Simulation summary

## Ag2 Ga1 S4 Y1 in P1
r2SCAN + SOC results
valence-band spin splitting Δ<sub>v</sub>: 0.00 meV
valence-band spin-splitting strength α<sub>v</sub>: 0.05 eV Å
SOC-induced conduction-band spin splitting: 0.00 meV

## Cs1 I4 K1 Sr1 in I4mm
r2SCAN + SOC results
valence-band spin splitting Δ<sub>v</sub>: 4 meV
SOC-induced conduction-band spin splitting: 0.00 meV

## C<sub>15</sub>H<sub>14</sub>N<sub>3</sub>O<sub>2</sub>Pd in P-1
r2SCAN + SOC results
valence-band spin splitting Δ<sub>v</sub>: 0.00 meV
valence-band spin-splitting strength α<sub>v</sub>: 0.00 eV Å
SOC-induced conduction-band spin splitting: 0.00 meV
spin-splitting strength α in the conduction band: 0.00 eV Å

## Ba2Ti6O11N2 in Cm
r2SCAN + SOC results
valence-band spin splitting Δ<sub>v</sub>: 10 meV
SOC-induced conduction-band spin splitting: 0.00 meV

## O11 Ta2 W2 in R-3m
r2SCAN + SOC results
valence-band spin splitting Δ<sub>v</sub>: 0.00 meV
valence-band spin-splitting strength α<sub>v</sub>: 0.00 eV Å
SOC-induced conduction-band spin splitting: 0.00 meV
spin-splitting strength α in the conduction band: 0.00 eV Å

## Br1 I2 Na1 Sr1 in P2<sub>1</sub>/m
r2SCAN + SOC results
valence-band spin splitting Δ<sub>v</sub>: 0.00 meV
valence-band spin-splitting strength α<sub>v</sub>: 0.00 eV Å
SOC-induced conduction-band spin splitting: 0.00 meV
spin-splitting strength α in the conduction band: 0.00 eV Å

## KBaI3 in Cmcm
r2SCAN + SOC results
valence-band spin splitting Δ<sub>v</sub>: 0.00 meV
valence-band spin-splitting strength α<sub>v</sub>: 0.00 eV Å
SOC-induced conduction-band spin splitting: 0.00 meV
spin-splitting strength α in the conduction band: 0.00 eV Å

## C<sub>12</sub>H<sub>12</sub>O<sub>2</sub>S in P1
r2SCAN + SOC results
valence-band spin splitting Δ<sub>v</sub>: 1 meV
SOC-induced conduction-band spin splitting: 0.00 meV